Computed values

Q: What does r2SCAN give for monoclinic Tl2Cr2TeS6 [C2/m]?
A: The dNN(Cr–S) is 2.45 Å, the dNN(Te–S) is 2.63 Å and the dNN(Tl–S) is 3.16 Å.

Q: What does r2SCAN+rVV10 give for rhombohedral Tl2SrCaBr6 [R3]?
A: The dNN(Ca–Br) is 2.86 Å, the dNN(Sr–Br) is 2.99 Å and the dNN(Tl–Br) is 3.29 Å.

Q: What does r2SCAN give for rhombohedral KBi2SbO6 [R3]?
A: The dNN(Sb–O) is 1.98 Å, the dNN(Bi–O) is 2.31 Å and the dNN(K–O) is 2.55 Å.

Task: estimate the r2SCAN result for orthorhombic SrCa2Rh [Pnma].
Answer: dNN(Ca–Rh) 2.91 Å and dNN(Sr–Rh) 2.98 Å

Q: What does r2SCAN+rVV10 give for orthorhombic ThPoS [Pnma]?
A: The dNN(Th–S) is 2.85 Å and the dNN(Th–Po) is 3.34 Å.

Task: estimate the r2SCAN+U+rVV10 result for trigonal RbV3Cl12 [P-3].
Answer: dNN(V–Cl) 2.15 Å and dNN(Rb–Cl) 3.34 Å

Task: estimate the r2SCAN result for Pd6AuSb [P-6m2].
Answer: closest Pd–Pd contact distance 2.81 Å, dNN(Pd–Au) 2.82 Å and dNN(Pd–Sb) 2.82 Å

Task: estimate the r2SCAN result for hexagonal HfAgZn [P-6m2].
Answer: dNN(Ag–Zn) 2.63 Å and closest Hf–Hf contact distance 2.91 Å